{"formula": "NaCl-type LaSb", "case": "neutral V_{La}, 32-atom supercell, La-rich conditions", "xc": "PBE", "ΔEf [eV]": 5.41}
{"formula": "MoTaO4", "sg": "P-421m", "xc": "PBE", "mean atomic volume [Å³/atom]": 11.5}
{"formula": "CuPt-ordered InGaP2", "sg": "R3m, #160", "case": "neutral V_{P} (next to 1 Ga and 3 In), 28-site supercell, all Δμ = 0 relative to the elemental phases", "xc": "LAK", "remark": "doubtful: it includes the strain energy of another functional's geometry", "ΔEf [eV]": 2.50}
{"formula": "IrPdGe", "sg": "P4/nmm, #129", "case": "Pb_{Ge}, 1/8 substitution", "xc": "PET-OMat-S (machine-learned potential)", "substitutional energy [eV]": 1.62}
{"formula": "SnS", "sg": "Pnma, #62", "case": "(110)-oriented surface, thickness t = 3.8 Å", "xc": "PBEsol", "mean nearest-neighbour (NN) spacing [angstrom]": 2.603, "slab thickness d between the centres of the outermost atoms [angstrom]": 2.766, "shortest interatomic distance d_min [angstrom]": 2.575}
{"formula": "In2Ga2As2SbP", "sg": "Pm, #6", "xc": "PBEsol", "highest zone-center phonon frequency of the computed cell [1/cm]": 328.8, "InGaAsSb–InGaAsP mixing energy (Pmn21 endmembers as reference) [meV atom⁻¹]": 14.62}
{"formula": "HfTiN2", "sg": "P-6m2, #187", "xc": "PET-MAD-S 1.6 (machine-learned potential)", "bulk modulus B0 [GPa]": 234}
{"formula": "Cu3In2AlO6", "sg": "C2/m, #12", "case": "(100)-oriented surface, thickness t = 21.1 Å", "xc": "revPBE+D3(BJ)", "remark": "doubtful: it includes the strain energy of another functional's geometry", "surface energy per unit area [J m⁻²]": 2.04}